Calculated properties

- amorphous InGaZnO₄ quenched at 3 K/ps, Zn atom (bonded to 4 O; 2.54 Å from the defect) at interstitial H (charge +1; as a hydroxyl; nearest metals Ga at 2.3 Å, Zn at 2.4 Å, Zn at 2.5 Å, Ga at 2.6 Å and Zn at 3.2 Å): HSE06 on r2SCAN geometries (remark: such values missed their lab check; a learned potential made the glass) C_Q(⁶⁷Zn) 28.9 MHz